Calculated properties

Within r2SCAN+rVV10, the reaction [C2H3O2]* + Mo(NtBu)2(NMe2)2 → NMe2* + [C2H3O2]Mo(NtBu)2(NMe2)* (Mo(NtBu)2(NMe2)2 = bis(tert-butylimido)bis(dimethylamido)molybdenum) at a full inhibitor layer of acetic acid (bound by AcOH → C2H3O2* + ½ H2; 5.6 per nm²) on bare TiN(100) (1.78 nm² cell) (remark: not checked against measurements; from a constrained structure, not a true saddle; its electronic state is in doubt) is found to have an Ea from the adsorbed state of 3.91 eV.
The O_{i} defect in cubic Al3Sc (Pm-3m) (1 bar O2 atmosphere, in the absence of compound formation) was studied in RPBE on rescaled r2SCAN geometries (remark: not checked against measurements; beyond the dilute limit, so only a formal value), where its log₁₀ ceq (dissolved O atoms per host atom, T = 100 °C) equals 28.9, its log₁₀ ceq (dissolved O atoms per host atom, T = 400 °C) equals 14.0 and its log₁₀ ceq (dissolved O atoms per host atom, T = 800 °C) equals 7.2.